First-principles data

InGaZnO4 with an amorphous structure, Zn atom (bonded to 4 O; 2.69 Å from the defect) at an O vacancy (charge 0; the missing O was bonded to 1 Ga and 3 Zn; nearest metals Ga at 1.5 Å, Zn at 1.5 Å, Zn at 2.6 Å, Zn at 2.7 Å and Ga at 3.6 Å) by r2SCAN (remark: such values missed their lab check; a learned potential made the glass; the sign means little, as η is near 1) → ⁶⁷Zn NQCC (C_Q) 27.8 MHz, asymmetry parameter η of the electric field gradient tensor 0.91